DFT results

Q: What does r2SCAN+rVV10 give for a neutral S-site vacancy (V_S) (next to 3 Sb) in rhombohedral CrSb3S8 (R-3m) (vs. pure elements, 24 atoms/cell) (remark: doubtful: it includes the strain energy of another functional's geometry)?
A: The defect formation enthalpy ΔHf is 1.07 eV.

Q: What does PBEsol give for a (10-10) film of AuYbSb (film thickness ~8 Å) (remark: doubtful: the average over energy may be far from the value at the Fermi level itself, and can even change the other way)?
A: The density of electronic states g(E) within roughly 0.2 eV on either side of the Fermi level is 3.686 states/eV per atom.

Q: What does HSEsol give for a neutral Nb self-interstitial (Nb_i) in trigonal Nb10Si7 (P-31m) (calculated in a cell of 34 atoms) (remark: doubtful: the average over energy may be far from the value at the Fermi level itself, and can even change the other way)?
A: The density of electronic states g(E) within roughly 0.4 eV on either side of the Fermi level is 0.392 states/eV per atom.

Task: estimate the PBEsol+DMFT result for tetragonal VMnYSi2 (I-4m2).
Answer: largest long-lived d-shell local moment in the paramagnetic state 1.216 μ_B, largest unscreened (instantaneous) d-shell local moment 2.296 μ_B and effective mass enhancement 2.332

Q: What does r2SCAN give for a neutral interstitial Li atom (Li_i) in trigonal OsBaTeO6 (P312) (calculated in a cell of 27 atoms)?
A: The total spin moment ms of the cell is 5 μ_B and the largest atomic spin magnetic moment is 1.370 μ_B.

Task: estimate the PET-OMat-S (machine-learned potential) result for LiScZrCoCu2Al3 (Pm).
Answer: polycrystalline shear modulus in the Voigt-Reuss-Hill approximation 34.90 GPa, isotropic Young's modulus in the Voigt–Reuss–Hill (VRH) scheme 93.08 GPa, frequency of the highest optical mode at Γ in the computed cell 357.1 cm⁻¹, ν (Hill average) 0.334, polycrystalline longitudinal sound velocity 5.425 km/s and transverse sound velocity vt of the polycrystalline aggregate 2.711 km/s

Task: estimate the DD-PBE0 result for orthorhombic CaSiN2 (Pna21).
Answer: calculated maximum gap around the Fermi energy 5.326 eV and calculated ε(lowest unoccupied) − ε(highest occupied) 5.326 eV
In experiments on CaSiN2 (orthorhombic, Pbca), the optical gap is 4.16 eV (approximate value, diffuse reflection spectrum).

Q: What does HSEsol give for the (010) orthorhombic Sn3Au3Sr surface (Pmmn) (film 11.2 angstroms in thickness)?
A: The calculated bandgap energy is 0.00 eV.

Q: What does r2SCAN give for a neutral In-on-Te antisite (next to 1 Ga and 5 In) in In5Ga3Te8 (I4/mmm) (32-atom cell)?
A: The average outward relaxation of the first-neighbor shell around the defect is -0.077 Å and the maximum host-atom displacement is 0.106 Å.

Q: What does r2SCAN give for the (11-20) rhombohedral TlRuF6 surface (R-3m) (film 7.7 angstroms in thickness)?
A: The largest atomic spin magnetic moment is 2.170 μ_B.

Q: What does r2SCAN give for Mo substituting for Ti (14-fold site) in Ti3MnRh2 (P4/mmm) (1 in 12)?
A: The density of electronic states g(E) within roughly 0.4 eV on either side of the Fermi level is 0.811 states/eV per atom.

Task: estimate the r2SCAN result for Ta5Nb3Ru (Imm2).
Answer: Nb–neighbour distance averaged over the 8 closest atoms 2.833 Å

Task: estimate the PBE0 result for Cu-site Re (Re_Cu) in stannite ZnCu2GeSe4 (1 in every 8 substituted).
Answer: calculated maximum gap around the Fermi energy 0.467 eV and calculated ε(lowest unoccupied) − ε(highest occupied) 0.000 eV
As measured, undoped ZnCu2GeSe4 (phase not stated) has a band gap of 1.63 eV (direct).

Q: What does r2SCAN give for the (110) surface of HfTe4 (P4/mcc) (13.8 Å film)?
A: The workfunction is 4.59 eV.

Q: What does PBEsol give for the (010) triclinic Hg2Cd3STe4 surface (P1) (film 6.7 angstroms in thickness)?
A: The electron affinity (EA) is 3.98 eV.

Q: What does r2SCAN give for the (100) orthorhombic MgSrSi surface (Pnma) (film 3.9 angstroms in thickness)?
A: The surface energy is 0.96 J/m^2.

Q: What does HSE06 give for a neutral La-site vacancy (V_La) (next to 6 Se) in orthorhombic La4SSe5 (Immm) (calculated in a cell of 30 atoms) (remark: doubtful)?
A: The total spin moment ms of the cell is 0.000 μ_B and the largest atomic spin magnetic moment is 0.000 μ_B.

Task: estimate the LDA result for the (100) orthorhombic NiTiGeSi surface (Pmn21) (film 5.8 angstroms in thickness).
Answer: workfunction 4.68 eV

Task: estimate the r2SCAN result for tetragonal RuLaGe (P4/nmm).
Answer: V/N 22.2 Å^3/atom

Task: estimate the HSE06 result for Bi-site Pb (Pb_Bi) in cubic BiZnTi6 (Pm-3) (1 in every 4 substituted).
Answer: density of electronic states g(E) within roughly 0.4 eV on either side of the Fermi level 1.010 states/eV per atom

Task: estimate the HISS result for C15 Co2Ti.
Answer: density of electronic states g(E) within roughly 0.4 eV on either side of the Fermi level 0.831 states/eV per atom

Task: estimate the WC result for a neutral Cd-site vacancy (V_Cd) (site 1 of 3) in rhombohedral ZnCd5S3Se3 (R3) (vs. pure elements, 24 atoms/cell) (remark: doubtful: it includes the strain energy of another functional's geometry).
Answer: defect formation enthalpy ΔHf 3.35 eV

Task: estimate the LDA result for a neutral O-site vacancy (V_O) (site 2 of 6) in monoclinic ZrSc3O6 (P21/m) (calculated in a cell of 40 atoms).
Answer: density of electronic states g(E) within roughly 0.4 eV on either side of the Fermi level 0.130 states/eV per atom

Q: What does r2SCAN-L give for Sn-site Cd (Cd_Sn) in tetragonal Sn2Mo (I4/mcm) (1 in every 16 substituted)?
A: The density of electronic states g(E) within roughly 0.4 eV on either side of the Fermi level is 0.516 states/eV per atom.

Q: What does AM05 give for rhombohedral TaCr3Ag2S8 (R-3m)?
A: The density of electronic states g(E) within roughly 0.4 eV on either side of the Fermi level is 0.284 states/eV per atom, the spin polarization around the Fermi energy is 47.05 % and the largest atomic spin magnetic moment is 2.779 μ_B.

Task: estimate the MACE-MPA-0 (machine-learned potential) result for the (11-20) hexagonal RhLaGe surface (P63/mmc) (film 6.4 angstroms in thickness).
Answer: surface energy 1.10 J/m^2

Task: estimate the r2SCAN+SOC result for triclinic Sc4Y2AsS5 (P1).
Answer: density of electronic states g(E) within roughly 0.4 eV on either side of the Fermi level 0.475 states/eV per atom and mixing enthalpy with respect to C2/m Sc6AsS5 and C2/m Y6AsS5 21.16 meV/atom

Q: What does r2SCAN+rVV10 give for Mn-site Ag (Ag_Mn) in cubic Ni3MnS4 (P-43m) (1 in every 4 substituted) (remark: doubtful)?
A: The energy of substitution is 4.04 eV.

Task: estimate the MS0 result for a neutral Ga-site vacancy (V_Ga) (site 3 of 3) in orthorhombic Ga2InAs3 (Pmm2) (vs. pure elements, 24 atoms/cell) (remark: doubtful: it includes the strain energy of another functional's geometry).
Answer: defect formation enthalpy ΔHf 3.30 eV

Q: What does LDA give for the (0001) surface of Ta2Co3Au2 (R-3m) (13.3 Å film) (remark: doubtful)?
A: The workfunction is 5.40 eV.

Task: estimate the HSE12s+SOC result for the (110) cubic CuNi2Sb surface (Fm-3m) (film 10.4 angstroms in thickness).
Answer: density of electronic states g(E) within roughly 0.2 eV on either side of the Fermi level 0.354 states/eV per atom

Task: estimate the r2SCAN result for P substituting for Se in MgCdZn2Se4 (I-42m) (1 in 16).
Answer: energy of substitution 2.42 eV